compound, space group, system, functional, remark, result, measured
Ca4SnPbO8, P2/m, -, r2SCAN+rVV10, -, electron effective mass m* 0.44 m₀, -
beta-copper gallium oxide, -, "neutral O-site vacancy (site 2 of 2), 32-atom supercell, elemental reference states", DFT (r2SCAN), doubtful: it includes the strain energy of another functional's geometry, formation energy E_f 2.98 eV, -
rock-salt YN, Fm-3m, "(110) surface, 15.6 Å film", DFT-PBE, -, surface energy 2.17 J/m^2, -
Ge2BiSbTe5, No. 8, -, AM05, doubtful: the gap is so narrow that the bands may be crossed or inverted, calculated energy gap 0.06 eV, -
GeBi2S2Te2 (10-11), No. 166, film 10.6 angstroms in thickness, MACE-MPA-0 (machine-learned potential), -, surface energy -0.06 J/m^2, -
AgCu (001), No. 12, film 8.6 angstroms in thickness, DFT-PBEsol, -, electronic density of states near the Fermi level (within about 0.2 eV) 0.312 states/eV per atom, -
In2CuIrSn2, No. 166, -, MACE-MPA-0 (machine-learned potential), -, compression modulus 66 GPa, -
Al2B4P5N, No. 21, -, RPBE, doubtful: it includes the strain energy of another functional's geometry, E_form -0.14 eV/atom, -
Sb4Se3Te3 (010), No. 12, film 6.2 angstroms in thickness, DFT-PBEsol, -, surface energy 0.47 J/m^2, -
zinc blende indium(III) antimonide (110), No. 216, film 4.7 angstroms in thickness, PBE+D3(BJ), -, calculated energy gap 1.04 eV, "bulk InSb (cubic, F-43m): band gap = 0.18 eV (300 K)"
Bi2Sb2STe5, No. 8, -, DFT-PBEsol, -, E_form -0.17 eV/atom, -
zinc blende scandium mononitride, No. 216, -, DFT (LDA), -, largest normal-mode wavenumber at the simulation cell's Brillouin-zone center 622.7 cm^-1, -
Nb5Te4 (001), No. 87, film 7.3 angstroms in thickness, DFT-PBEsol, -, WF 4.19 eV, -
InAl2P3 (100), No. 36, film 17.9 angstroms in thickness, HSE06@PBE, -, calculated lowest direct bandgap 2.785 eV, -
In2GaAlN4, No. 6, "neutral Ga-site vacancy, supercell of 32 atoms", HSE06+D3(BJ), doubtful, calculated maximum bandgap in the neighbourhood of the Fermi energy 0.708 eV; calculated ε(lowest unoccupied) − ε(highest occupied) 0.708 eV, -
MnW, No. 221, -, SCAN, doubtful: it includes the strain energy of another functional's geometry, ΔE_mix vs. Im-3m W and Im-3m Mn 29.52 meV per atom, -
Al4PSbAs2, No. 82, -, MACE-MPA-0 (machine-learned potential), -, E_form -0.41 eV/atom, -
AuCuSn2 (10-10), No. 164, film 3.7 angstroms in thickness, DFT-PBE, -, electronic density of states near the Fermi level (within about 0.2 eV) 0.571 states/eV per atom, -
Zr3Si3N8, R3, "neutral N vacancy (next to 2 Si), 28-atom cell, from the pure elements", DFT (LDA), doubtful: it includes the strain energy of another functional's geometry, formation energy E_f 4.57 eV, -
MoCoSi, F-43m, -, DFT-PBEsol, doubtful, spin polarization P close to the Fermi level 48.69 %, -
α-quartz silicon dioxide, No. 152, "Ga atom occupying a Si lattice site, 1 out of 9", DFT-PBE, -, total spin moment ms of the cell 1 μ_B; maximum spin magnetic moment on a single atom 0.151 μ_B, -
InScAl2O6, P21/c, "(010) surface, 5.1 Å film", r2SCAN+rVV10, -, IP 6.40 eV, -
In2GaAl3P3As3, No. 8, -, PET-OMAD-S+D3(BJ) (machine-learned potential), -, isotropic aggregate VP 5.250 km s⁻¹; S-wave velocity of the polycrystalline material 2.808 km s⁻¹; Debye temperature from elastic constants 330.6 K, -
Au5Ag (110), No. 12, film 8.2 angstroms in thickness, DFT-PBE, -, electronic density of states near the Fermi level (within about 0.2 eV) 0.306 states/eV per atom, -
palladium, -, "(001)-cut slab, approximately 14 Å thick, with Pt on the outermost Pd sites", revPBE, -, electronic density of states near the Fermi level (within about 0.2 eV) 2.200 states/eV per atom, -
TiNbRu2, P4/mmm, "neutral Ru-on-Ti antisite, 32-atom cell", DFT-PBE, -, mean radial shift ⟨Δr⟩ of the defect's first neighbours (negative if inward) 0.106 angstrom; displacement d_max of the most displaced host atom 0.132 angstrom, -
Rb2Cs2Se3S3, No. 8, -, DFT (LDA), doubtful: it includes the strain energy of another functional's geometry, E_form -0.86 eV/atom, -
Ta2NbAl9 (100), No. 12, film 12.7 angstroms in thickness, DFT (LDA), -, electronic density of states near the Fermi level (within about 0.2 eV) 0.581 states/eV per atom, -
tantalum digermanide, -, "(0001)-cut slab, approximately 9 Å thick, with As on the outermost Ge sites", DFT-PBE, -, electronic density of states near the Fermi level (within about 0.2 eV) 0.415 states/eV per atom, -
ZrPtSi2 (100), No. 31, film 6.1 angstroms in thickness, DFT (LDA), -, mean NN distance 2.527 angstrom; distance between the top and bottom atomic planes of the slab 4.306 angstrom; shortest interatomic contact 2.433 angstrom, -
ZnCdGeSiO6, R3, -, DFT (r2SCAN), doubtful, hole conductivity effective mass (directional harmonic mean) 2.295 m₀, -
CaFCl, P63/mmc, "(11-20) surface, 5.9 Å film", HSE06@PBE, -, calculated energy gap 6.35 eV, -